{"formula": "CoGa2Se3", "sg": "P3m1", "xc": "r2SCAN+rVV10", "net magnetic moment [μB per atom]": 0.00}
{"formula": "ZnAl2SnO6", "sg": "Pc", "xc": "r2SCAN+rVV10", "net magnetic moment [μB per atom]": 0.00}
{"formula": "NbMoSn2", "sg": "R-3m, no. 166", "xc": "DFT (r2SCAN)", "net magnetic moment [μB per atom]": 0.00}
{"formula": "Na2FeRhO6", "sg": "P21/c, no. 14", "xc": "r2SCAN+U", "net magnetic moment [μB per atom]": 0.00}
{"formula": "InVO3", "sg": "R3c, no. 161", "xc": "r2SCAN+U", "net magnetic moment [μB per atom]": 0.40}
{"formula": "Ti5As2", "sg": "C2/m, no. 12", "xc": "r2SCAN+rVV10", "remark": "the magnetic order is undecided", "net magnetic moment [μB per atom]": 0.00}
{"formula": "Cr2RuS5", "sg": "P63/mmc", "xc": "r2SCAN+rVV10", "remark": "the magnetic order is undecided", "net magnetic moment [μB per atom]": 0.00}
{"formula": "Ge3Ir2Te3", "sg": "R-3", "xc": "r2SCAN+rVV10", "net magnetic moment [μB per atom]": 0.00}
{"formula": "MnSiO4", "sg": "I41md, no. 109", "xc": "hybrid DFT (HSE06)", "net magnetic moment [μB per atom]": 0.00}
{"formula": "PdNbO4", "sg": "I4/mcm, no. 140", "xc": "DFT (r2SCAN)", "net magnetic moment [μB per atom]": 0.00}
{"formula": "Cu2O(O2)(SeO3)", "sg": "P-1, no. 2", "xc": "r2SCAN+rVV10", "net magnetic moment [μB per atom]": 0.00}
{"formula": "Cu2MnHfS4", "sg": "Pm", "xc": "r2SCAN+rVV10", "net magnetic moment [μB per atom]": 0.00}
{"formula": "Mg2ZrAu", "sg": "P42/mmc, no. 131", "xc": "DFT (r2SCAN)", "remark": "the magnetic order is undecided", "net magnetic moment [μB per atom]": 0.03}
{"formula": "Al2GeS", "sg": "I-42d, no. 122", "xc": "HSEsol", "net magnetic moment [μB per atom]": 0.00}
{"formula": "NaCaNi2N2", "sg": "P42/nnm, no. 134", "xc": "DFT (r2SCAN)", "remark": "the magnetic order is undecided", "net magnetic moment [μB per atom]": 0.00}
{"formula": "BaPdAs2", "sg": "Cmcm, no. 63", "xc": "DFT (r2SCAN)", "net magnetic moment [μB per atom]": 0.00}